PbGeSSe in Pmn21 by HSE06 hybrid DFT (remark: doubtful: the step to a band edge, which was taken from another method's bands, may not hold here) -> calculated VBM–CBM gap 0.62 eV
In$_{2}$Ga$_{3}$AlSb$_{6}$ in #156, S atom occupying a Sb lattice site (site 6 of 6), 1 out of 18 by PBEsol+D3(BJ) -> calculated E$_{LUMO}$ − E$_{HOMO}$ 0.000 eV
indium(II) selenide (InSe) in #160, two-dimensional structure, 2 monolayers by PBE+D3(BJ) -> energy of cleavage 0.31 J/m²
HfTiSi2 in P21/m, (010) surface, 7.4 Å film by optB86b-vdW -> workfunction 3.96 eV
ordered CdS$_{0.5}$Se$_{0.5}$ in #115, Mn atom occupying a Cd lattice site, Mn doping level: 6.25% by DFT (PBEsol) -> a-axis length 4.199 Å, lattice constant c 5.939 Å, average distance from the dopant site to its 4 nearest neighbors 2.441 Å, volumetric strain based on volume per atom -1.102 %
TiSiGe in P2/c by r2SCAN meta-GGA -> V/N 14.9 Å³ per atom
SnSi4C5 in P3m1, neutral Si-on-C antisite (site 2 of 5), 40-atom cell, from the pure elements by DFT (PBEsol) -> E$_{f}$ 3.48 eV
Hg$_{2}$AsI in #160, two-dimensional structure, number of layers: 1 by r2SCAN+D4 -> calculated VBM–CBM gap 0.00 eV
Ba$_{2}$SrZr$_{2}$Nb$_{2}$O$_{12}$ in #166 by DFT (PBEsol) -> formation enthalpy -3.16 eV/atom
orthorhombic yttrium nickelate, neutral missing O atom (5-fold site), 40-atom simulation cell by DFT (PBE) -> largest displacement magnitude among host-lattice atoms 0.149 Å
MoWN2 in P-6m2, (11-20) surface, 5.7 Å film by r2SCAN meta-GGA -> near-Fermi-level density of states (DOS, window half-width ≈ 0.2 eV) 0.322 states/eV per atom
ordered Ta$_{0.5}$Nb$_{0.5}$C in #123 by DFT (PBEsol) -> a-axis length 3.146 Å, lattice constant c 4.431 Å, ρ 11.28 g cm⁻³, mean NN distance 2.216 Å, shortest interatomic distance 2.216 Å